DFT results

Calculations on Fe2Pd6CuAg in Cm with EAM (force field) (remark: doubtful: the cell and its end members may not have kept one structure) yield a mixing energy relative to FePd3Cu and FePd3Ag in the C2/m structure of 1.519 meV per atom.